GaInO<sub>4</sub>Zn [P2/m], Hg substitutional on Ga (Hg<sub>Ga</sub>), cation-ordered supercell, global-minimum configuration found per charge state
functional: r2SCAN
remark: the supercell may bias an open shell's anisotropy; not checked against measurements
lowest eigenvalue of the elastic dipole tensor in charge state 0 (positive for lattice expansion): 11.1 eV
second-largest principal component of the elastic dipole tensor for charge state 0 (positive if the defect expands the lattice): 13.2 eV
largest principal value of the elastic dipole tensor in charge state 0 (positive for lattice expansion): 14.5 eV